[DFT-r2SCAN] CsClO2 (Cmcm): electron mass (along a) = 0.57 m_e, electron mass (along b) = 1.0 m_e, electron mass (along c) = 1.6 m_e
[r2SCAN+rVV10] La4SiTe2Se (P2/m): states at the Fermi level = 0.44 per eV per atom
[r2SCAN+rVV10 shifted to the HSE06 gap] Ga4SnTe7 (Pmn21): refractive index at long wavelengths = 3.05, electronic permittivity = 9.32, refractive index at 589 nm = 3.87, birefringence at long wavelengths = 0.057, birefringence at 589 nm = 0.314, onset of direct absorption at 1 per μm = 1.80 eV
[DFT-r2SCAN] La3Pt2Sn4 (C2/m): mean Bader charge (La) = 1.58 e, mean Bader charge (Pt) = -1.46 e, mean Bader charge (Sn) = -0.46 e
[DFT-HSE06] V3La5O7Se6 (Pmmn): theoretical band gap = 0.58 eV
[r2SCAN+rVV10] CuSb6O16S2 (P-1): gap slope with pressure = -16.0 meV/GPa, theoretical gap slope with log volume = 0.69 eV, theoretical least direct gap slope with log volume = 0.37 eV, hydrostatic bulk modulus = 43.4 GPa
[DFT-r2SCAN] KCm(NH2)4 (C2/c): nearest neighbours (N–H) = 1.02 Å, nearest neighbours (Cm–N) = 2.42 Å, nearest neighbours (K–N) = 2.88 Å
[DFT-r2SCAN] PtRhCaSi2 (I-4m2): absorption of a small sphere in water (400 to 700 nm) = 23 μm²/μm³, absorption of a small sphere in water (700 to 1350 nm) = 5.3 μm²/μm³